Calculated properties

amorphous InGaZnO4 of low density (5.24 g/cm³), Ga atom (neighbours O at 1.82, 1.84 and 1.90 Å; H at 1.56 Å; nearest metal Zn at 3.09 Å; 1.56 Å from the defect) at interstitial H (charge -1; as H on metal; nearest metals Ga at 1.6 Å, Zn at 3.1 Å, Zn at 3.2 Å, Ga at 3.2 Å and Zn at 3.3 Å) by LAK ΔSCF on r2SCAN geometries (remark: not checked against measurements; a learned potential made the glass; usually not the lowest form at this charge; without the cell's charged background, about 0.2 eV higher per unit of positive charge) -> core-level Ga 2p binding-energy shift (relative to its element's mean in the defect-free film) -0.59 eV